Simulation summary

| Crystal | Symmetry | Case | Method | Remark | Result |
|---|---|---|---|---|---|
| the aqueous cleavage of the Si-Si bond of Si(SiH3)F2-SiH3 (a cluster model of silicon) by acid hydrolysis with H3O⁺ | - | 3 further explicit waters, etchant at 1 mol/L, direct path with no adduct | B3LYP-D4/C-PCM | this method missed its lab check; probably too high, as the hydronium must stay beside the bond | Gibbs free energy increase at 25 °C between the two points that define the ωB97M-V barrier 173.1 kJ/mol |
| low-density amorphous InGaZnO4 (5.24 g/cm³) | - | O atom (bonded to 1 In and 2 Ga; 2.90 Å from the defect) at interstitial H (charge +1; as a hydroxyl; nearest metals Zn at 2.4 Å, In at 2.6 Å, In at 2.9 Å, In at 3.1 Å and Ga at 3.2 Å) | LAK on r2SCAN geometries | such values missed their lab check; a learned potential made the glass | ¹⁷O quadrupolar coupling constant C_Q 2.83 MHz |
| the gas-phase reaction Sr(OiPr)2 → Sr(OH)(OiPr) + propene | - | - | PBE0-D3(BJ) | not checked against measurements | one-step enthalpy of the transition state relative to the reactants at 298 K 252.0 kJ/mol; entropy change from reactants to transition state at 298 K and 1 bar, one step 0 J/(mol K) |
| the gas-phase abstraction SiH2(CH3)2 + OH → SiH(CH3)2 + H2O | - | - | transition-state theory with Eckart tunneling on r2SCAN-D4//ωB97X-D3(BJ) | overstated, as the saddle lies below the reactants | log10 of the bimolecular rate constant in cm³/(molecule·s) at 100 °C (high-pressure limit) -10.5; log10 of the bimolecular rate constant in cm³/(molecule·s) at 200 °C (high-pressure limit) -10.7; log10 of the bimolecular rate constant in cm³/(molecule·s) at 300 °C (high-pressure limit) -10.7; log10 of the bimolecular rate constant in cm³/(molecule·s) at 400 °C (high-pressure limit) -10.8 |
| Ni2In3 | P-3m1 | r2SCAN structure | PBEsol + Boltzmann transport with a constant mean free path | the same calculation in r2SCAN missed its lab check | weak-field ordinary Hall coefficient at 295 K with the magnetic field along the a axis 1.64 ×10⁻¹⁰ m³/C; RH (ordinary, B → 0, B ∥ c, T = 295 K, negative if electron-like) 3.03 ×10⁻¹⁰ m³/C; direction-averaged initial slope dρ_H/dB of the ordinary Hall resistivity at 295 K (negative if electron-like) 2.10 ×10⁻¹⁰ m³/C |
| Pca2_1 ZrO2:Ce (6.25% of cation sites) with the dopants placed in successive adjacent cation planes perpendicular to the polar phase's c axis | - | stress-free, Zr30Ce2O64 cell | r2SCAN+rVV10 | - | effective CN of Ce 6.7; mean interatomic distance from Ce to its bonded neighbors 2.262 Å; effective CN of Zr 6.7; mean interatomic distance from Zr to its bonded neighbors 2.149 Å; effective CN of O 3.4; mean interatomic distance from O to its bonded neighbors 2.153 Å |
| SiCl4 adsorbed on bare β-Si3N4(0001) | - | coverage 0.67 per nm², reacted: split into SiCl3 (on N and Si) and Cl (on Si), 1 Si-Cl bond opened | RPBE-D3//r2SCAN+rVV10 | not checked against measurements; the surface is metastable, as it has a lower form; other products may be lower | E_ads for reactive adsorption from the gas phase (negative if exothermic) -2.81 eV |
| Mo at the symmetric Σ9 (221)[1-10] tilt GB in Cu (fcc) | - | 1.3 solute atoms per nm² | r2SCAN meta-GGA | this method missed its lab check | segregation energy at the most stable site, relative to the most stable site in bulk Cu (negative = bound) -0.20 eV |